DFT results

La3Pd2NiSn3 (space group P31m), Sb substituting for Sn, 1 in 9
functional: DFT-HSE06
substitution energy: -0.13 eV

Zr4S5SeTe2 (space group Pm), N substituting for S (site 5 of 5), 1 in 15
functional: r²SCAN-L
remark: doubtful: it includes the strain energy of another functional's geometry
substitution energy: 0.86 eV

Ca5Ge3O (space group Fmmm), Ge-site Ga (Ga_Ge) (site 3 of 3), 1 out of 12
functional: DFT-PBEsol
substitution energy: 0.40 eV

YZrZn2 (space group Fm-3m), Y-site La (La_Y), 1 out of 8
functional: DFT-HSE06
remark: doubtful: it includes the strain energy of another functional's geometry
substitution energy: 0.67 eV

LaCu2Sb2Se2O4 (space group I4/mmm), Au substituting for Cu, 1 in 8
functional: SOGGA
remark: doubtful: it includes the strain energy of another functional's geometry
substitution energy: 0.73 eV

tau-manganese aluminum, Mn-site Zn (Zn_Mn), 1 out of 16
functional: DFT-r2SCAN
substitution energy: 0.65 eV

wurtzite InAs (space group P63mc), Ga substituting for In, 1 in 18
functional: DFT-PBEsol
substitution energy: -0.12 eV

LaZr2CrN4 (space group P21/m), O substituting for N (next to 1 Cr), 1 in 16
functional: DFT-r2SCAN
substitution energy: -1.90 eV

α-NbPd3, Nb-site Sr (Sr_Nb), 1 out of 9
functional: DFT-PBEsol
substitution energy: 0.93 eV

TiSn3S8 (space group P3m1), I substituting for S (site 7 of 8), 1 in 24
functional: SevenNet-l3i5 (machine-learned potential)
remark: doubtful: it includes the strain energy of another functional's geometry
substitution energy: 0.17 eV

TlOCl (thallium oxychloride), Cl-site S (S_Cl) in a sheet, 1 out of 8
functional: MACE-MPA-0 (machine-learned potential)
substitution energy: 1.97 eV

TiNbCo6 (space group Fm-3m), Ti-site Hf (Hf_Ti), 1 out of 4
functional: r²SCAN+SOC
substitution energy: 0.22 eV

chalcopyrite CdGeP2 (space group I-42d), Se substituting for P, 1 in 16
functional: AM05
remark: doubtful: it includes the strain energy of another functional's geometry
substitution energy: 0.30 eV

SrNi2Zn3 (space group P6/mmm), Ag substituting for Ni, 1 in 12
functional: DFT (LDA)
remark: doubtful: it includes the strain energy of another functional's geometry
substitution energy: 0.32 eV

FeRh2In (space group Fm-3m), Cu substituting for Rh, 1 in 16
functional: r²SCAN+rVV10
remark: doubtful: it includes the strain energy of another functional's geometry
substitution energy: 1.07 eV

La3Ru (space group Pnma), Au substituting for Ru, 1 in 8
functional: optB86b-vdW
remark: doubtful: it includes the strain energy of another functional's geometry
substitution energy: -1.03 eV

Cu2HgSnTe4 (space group I-42m), Te-site Si (Si_Te), 1 out of 16
functional: DFT-PBEsol
substitution energy: 1.38 eV

ZrNi2Si2 (space group I4/mmm), Ni-site In (In_Ni), 1 out of 10
functional: PET-OMat-S (machine-learned potential)
substitution energy: 2.72 eV

In3Ga3As5Sb (space group Pmm2), Sb-site P (P_Sb), 1 out of 4
functional: PET-OMat-S (machine-learned potential)
substitution energy: -0.47 eV

In3Ga5As8 (space group Fmm2), Sb substituting for As (next to 4 Ga), 1 in 16
functional: DFT-HSE06
remark: doubtful: it includes the strain energy of another functional's geometry
substitution energy: 0.50 eV

Pd2Sn4Sb (space group R-3m), Cu substituting for Pd, 1 in 8
functional: r²SCAN+rVV10
substitution energy: 1.13 eV

PtNiCu2Al6 (space group Cm), Pt-site Mn (Mn_Pt), 1 out of 4
functional: DFT-HSE06
substitution energy: 4.22 eV

In3GaAs2Sb2 (space group Pmm2), Bi substituting for Sb, 1 in 8
functional: r²SCAN+D3(BJ)-ATM+SOC
remark: doubtful: it includes the strain energy of another functional's geometry
substitution energy: 0.51 eV

AuCu4Zn4 (space group I4/mmm), Zn-site Ag (Ag_Zn), 1 out of 12
functional: SevenNet-0 (machine-learned potential)
substitution energy: 0.33 eV